Simulation summary

r2SCAN+rVV10 gives amorphous Hf67Ga27Zr6 oxide (remark: a learned potential made the glass) a harmonic lattice specific heat CV at 500 K of 0.367 kJ/(kg K) and a harmonic lattice specific heat CV at 600 K of 0.379 kJ/(kg K).

r2SCAN+rVV10 gives amorphous 29.9In2O3-19.4Ga2O3-34.3SnO2-16.4ZnO (mol%) (remark: a learned potential made the glass) a harmonic lattice specific heat CV at 100 K of 0.174 kJ/(kg K), a harmonic lattice specific heat CV at 150 K of 0.256 kJ/(kg K), a harmonic lattice specific heat CV at 200 K of 0.318 kJ/(kg K), a harmonic lattice specific heat CV at 250 K of 0.365 kJ/(kg K), a harmonic lattice specific heat CV at 300 K of 0.398 kJ/(kg K) and a harmonic lattice specific heat CV at 400 K of 0.441 kJ/(kg K).

r2SCAN+rVV10 gives melt-quenched amorphous As0.39Te0.33Se0.28 (remark: a learned potential made the glass) a harmonic lattice specific heat CV at 500 K of 0.263 kJ/(kg K) and a harmonic lattice specific heat CV at 600 K of 0.264 kJ/(kg K).

r2SCAN+rVV10 gives melt-quenched amorphous Hf0.68Nb0.17Si0.15O2.08 (remark: a learned potential made the glass) a harmonic lattice specific heat CV at 500 K of 0.385 kJ/(kg K) and a harmonic lattice specific heat CV at 600 K of 0.400 kJ/(kg K).